compound, space group, system, method, result
NiSi, Pnma, "randomly placed Pt atoms on Ni sites, 3.1 per 100 lattice sites, or 6% of the Ni sites", GGA-PBEsol, typical nearest-neighbour Pt–Pt separation 4.21 Å; typical distance d(Pt–Ni) to the closest Ni atom 2.68 Å; typical distance d(Pt–Si) to the closest Si atom 2.37 Å; typical nearest-neighbour Ni–Ni separation 2.65 Å; typical distance d(Ni–Si) to the closest Si atom 2.27 Å; typical nearest-neighbour Si–Si separation 2.64 Å
Pt2Al3, P-3m1, "antisite disorder, long-range order parameter 0.75, where 1 is ordered and 0 random", GGA-PBEsol, typical nearest-neighbour Pt–Pt separation 2.83 Å; typical distance d(Pt–Al) to the closest Al atom 2.47 Å; typical nearest-neighbour Al–Al separation 2.76 Å